Computed values

hydroxylated (101) surface of α-cristobalite SiO2 with 4.9 single silanol groups nm⁻², etch step (*O)3SiF + HF(g) → (*O)2SiF2 + *OH (HF breaking the Si-O back bond, with a neighbouring group of the surface as the proton's relay), 1.63 nm² cell / RPBE//r2SCAN+rVV10 (remark: r2SCAN+rVV10 missed its lab check on barriers) / ΔE‡ relative to the adsorbed state: 2.09 eV / relative energy of the transition state, with the separated reactants as zero: 1.73 eV / reverse barrier: 1.15 eV
gas-phase DEA reaction SiCl2(NCO) + e⁻ → SiCl(NCO) + Cl⁻ / PBE0-D3(BJ)//ωB97X-D3(BJ) (remark: not checked against measurements) / thermodynamic threshold (T = 0 K): -0.48 eV
amorphous Al2O3 (7.2 OH/nm²) after the reaction O-H* + Ru(PhEt)(Et-chd) → O-Ru(PhEt)(Et-chd·H)*, reaction Ru(PhEt)(Et-chd·H)* + H2 → Ru(Et-chd·H)(H2)* + PhEt (with further changes of bonds), 1.11 nm² cell / HSE06-D3(BJ)//r2SCAN+rVV10 (remark: not checked against measurements; one patch of a glass that a learned potential made; other bonds change too; the slab has a lower form) / energy of the separated products relative to the separated reactants: -0.02 eV
H-passivated Si(111) (one H per top-layer Si) after substitution of Cl for H at 2.6 nm⁻², recoil ejection of Cl from the surface, kick along the outward normal to the Cl atom, which has 1 Cl-Si bond to the surface and is outermost, 1.15 nm² cell at 0 K / PBEsol on r2SCAN geometries (remark: the same calculation in r2SCAN missed its lab check on differences between elements' cohesive energies) / energy cost of removing a neutral chlorine atom with all atomic positions fixed: 4.42 eV
the fifth intermediate in the aqueous cleavage of the Si-N bond of Si(NH2)F2-NHSiH3 (a cluster model of silicon nitride) by F⁻, 3 further explicit waters, etchant at 1 mol/L, associative path; at this point: adduct / B3LYP-D4/C-PCM / Si-N bond distance (bond to the leaving group): 1.939 Å / d(Si–O) of the new bond: 1.739 Å / angle θ between the newly formed bond and the bond to the leaving group (LG): 88 degrees
bare W(110), Si atom (in F3Si; bonded to 3 F, and to W of the surface) of reacted SiF4 (split into F3Si (on W) and F (on W)), coverage 0.88 per nm² / r2SCAN ΔSCF on r2SCAN+rVV10 geometries (remark: its lab check passed, but had no case like this; other products may be lower) / Fermi-referenced Si 2p3/2 XPS binding energy calibrated to a single measured peak: 101.79 eV
vapor-phase ligand metathesis of IrF6 with BH3 giving IrHF5 and BH2F / ωB97M-V//ωB97X-D3(BJ) (remark: not checked against measurements; strong spin-orbit coupling is left out) / ΔH_rxn at 298 K: -165.7 kJ mol⁻¹ / reaction free energy ΔG at 100 °C and 1 bar: -182.8 kJ mol⁻¹ / reaction free energy ΔG at 200 °C and 1 bar: -186.8 kJ mol⁻¹ / reaction free energy ΔG at 300 °C and 1 bar: -190.6 kJ mol⁻¹ / reaction free energy ΔG at 400 °C and 1 bar: -194.3 kJ mol⁻¹
Al0.25Ga0.75N/Si3N4 heterostructure formed on the polar surfaces of Al0.25Ga0.75N, model's only Al atom bonded to three N and one H in the Al0.25Ga0.75N in a stack / PBEsol on HSE06 geometries (remark: atoms' shifts narrowly missed their lab check; one small model of the interface; the frozen core made Al's shifts 12% off in test molecules) / initial-state Al 2p binding-energy shift (relative to the mean line inside the Al0.25Ga0.75N): -0.23 eV
gaseous CFI2, name: fluorodiiodomethyl radical / ωB97M-V without VV10//ωB97X-D3(BJ) / net dipole moment: 0.80 D
AlN (aluminium nitride), C interstitial, charge +2, atom: N with 1 C at 1.19 Å and 3 Al at 2.09 Å, 1.2 Å from the defect / HSE06 ΔSCF on r2SCAN geometries (remark: such values missed their lab check) / N 1s core-level shift (CLS) referenced to the ideal bulk crystal: 4.82 eV
V_N near the Al2O3/Al0.25Ga0.75N(0001) interface, 1.5 Å into the Al0.25Ga0.75N from interface 1, the Ga face, (0001), of Al0.25Ga0.75N against Al2O3, total charge +1, reaction: the N vacancy + H2 → 2 H on its cations / HSE06 (remark: one path at one site in one model; the H2 is bound to the site; the start is hardly a minimum; not checked against measurements) / activation energy of the forward reaction: 0.03 eV / total-energy change from initial to final state: -1.74 eV
SiC (carborundum) (P63mc, No. 186), V substituting for Si at the (0001) triple Shockley-type stacking fault, (5,3) in Zhdanov notation,, 4H polytype, Zhdanov numbers counted towards the Si face, charge +1, relative to its cubic site in the bulk on the polar fault's lower-energy side / r2SCAN (VASP) (remark: not checked against measurements; uncertain by about 0.01 eV from the potential step across the fault) / site energy E_site in cubic (ABC) stacking at a distance of 0.9 Å from the central plane of the fault in the anion-face direction: 0.141 eV / site energy at 1.6 Å from the fault center toward the cation face (hexagonal stacking): 0.189 eV / site energy E_site in cubic (ABC) stacking at a distance of 3.5 Å from the central plane of the fault in the anion-face direction: 0.082 eV / relative energy of the site with local cubic stacking 4.1 Å from the fault midplane on the cation-face side: 0.196 eV / site energy at 14.2 Å from the fault center toward the cation face (hexagonal stacking): 0.266 eV
amorphous In-Ga-Zn oxide (In:Ga:Zn = 1:2:1), O atom (bonded to 4 In; 2.58 Å from the defect) at an O vacancy (charge +2; the missing O was bonded to 2 In and 1 Ga; nearest metals Ga at 2.0 Å, In at 2.0 Å, In at 2.9 Å, In at 3.4 Å and Ga at 3.5 Å) / HSE06 on r2SCAN geometries (remark: such values missed their lab check; a learned potential made the glass; includes a lasting rearrangement of the glass; the sign means little, as η is near 1) / NQCC C_Q for ¹⁷O: -3.63 MHz
WBe12 (I4/mmm, No. 139), r2SCAN structure / r2SCAN / ⟨vF⟩: 8.17 ×10⁵ m/s
reaction of the F⁻ anion with Si(CH3)(NH2)2–NHSiH3 (model compound for SiCN) that cleaves the Si–N linkage in water, 3 further explicit waters, etchant at 1 mol/L, associative path / DLPNO-CCSD(T)/CBS//B3LYP-D4 plus ωB97M-V/SMD solvation (remark: this method missed its lab check; ωB97M-V's Si-N barriers are far below those from measured etch rates) / ΔG‡(25 °C, largest rise from reactants or any earlier minimum): 94.5 kJ mol⁻¹ / log10(k_Eyring/s⁻¹) per bond at 25 °C with 1 mol/L etchant: -3.8
reduced-density amorphous InGaZnO4 (ρ = 5.53 g cm⁻³), O atom (bonded to 2 In and 1 Ga at 1.83 to 2.13 Å) (the lower in coupling of 2 such), defect-free, quenched sample 6 / LAK on r2SCAN geometries (remark: such values missed their lab check; a learned potential made the glass; the sign means little, as η is near 1) / NQCC C_Q for ¹⁷O: -4.15 MHz
R3m-phase InGaZnO4 doped on the Ga site at Ce/(Ce + Ga) = 11.1 at.% (1.4×10²¹ Ce atoms/cm³), crystal with Ga and Zn in separate layers, periodic array of neutral dopants, at the undoped r2SCAN lattice, no spin-orbit coupling / TASK on r2SCAN geometries (remark: not checked against measurements; dopant states pin the Fermi level, so the carrier count is an estimate) / doping-induced shift of the lowest sublevel of the split conduction band edge (majority spin): 0.004 eV / percentage spectral weight in the lowest-lying majority-spin level of the split conduction band bottom: 74 % / shift ΔE of the second-lowest CBM-derived majority-spin level upon doping: 0.725 eV / spectral weight of the second-lowest level into which the conduction band edge splits (majority spin): 18 %
the intermediate in the aqueous cleavage of the B-O bond of [B(OH)F2-OSiH3]⁻ (a cluster model of borosilicate glass) by HF, 3 further explicit waters, etchant at 1 mol/L, dissociative path; at this point: with the bond broken and nothing in its place / B3LYP-D4/C-PCM / B-O bond distance (bond to the leaving group): 2.561 Å
SiO2 on the {0001} faces of 4H-SiC (structural model 2), C atom (bonded to 1 H at 1.09 Å and 3 Si at 1.86 to 1.87 Å; 0.8 Å into the 4H-SiC from the interface at the C face (000-1) of 4H-SiC) in a stack / PBEsol ΔSCF on HSE06 geometries (remark: atoms' shifts narrowly missed their lab check; one small model of the interface) / C 1s core-electron binding energy shift (ΔCEBE), with the 4H-SiC interior average set to zero: 0.21 eV / initial-state contribution to the C 1s core-level shift relative to the mean line inside the 4H-SiC: -0.18 eV / final-state contribution to the C 1s core-level shift relative to the mean line inside the 4H-SiC: 0.39 eV
gaseous W(OiPr)5 / PBE0-D3(BJ) / minimum W-O distance from the central atom to a ligand: 1.851 Å / longest center-to-ligand W-O distance: 1.940 Å / IAO charge on the central W: 1.81 e / net atomic charge of the central tungsten atom by Bader partitioning: 2.79 e
reaction CH3C(O)OOH + SiF3(CH3) → CH3COOH + SiF3(OCH3) in aqueous solution, undissociated molecules at 1 mol/L in pure water, no explicit solvent / LC-ωPBE-D3(BJ)/SMD//B3LYP-D4 (remark: checked against only a few measurements) / reaction free energy at 25 °C: -309.5 kJ mol⁻¹
HF2⁻-induced splitting of the Si–N bond of the water-solvated silicon nitride cluster Si(NHSiH3)3-NH2, 3 further explicit waters, etchant at 1 mol/L, associative path / ωB97M-V/SMD//B3LYP-D4 (remark: this method missed its lab check; the change with temperature is unreliable; ωB97M-V's Si-N barriers are far below those from measured etch rates) / ΔG‡(80 °C, largest rise from reactants or any earlier minimum): 45.7 kJ mol⁻¹ / log10(k_Eyring/s⁻¹) per bond at 80 °C with 1 mol/L etchant: 6.1
gaseous AlF2(NH2)⁻, doublet, anion of: amidodifluoroaluminium / ωB97X-D3(BJ) / Al–F distance (center to ligand): 1.709 Å / d(Al–N): 1.847 Å / angle subtended at Al by two F atoms: 111 degrees / bond angle ∠(F–Al–N): 109 degrees
gas-phase EI fragmentation pathway Ni(CO)(PF3) + e⁻ → [Ni(PF3)]⁺ + CO + 2e⁻ / PBE0-D3(BJ)//ωB97X-D3(BJ) (remark: not checked against measurements) / thermodynamic threshold (T = 0 K): 9.01 eV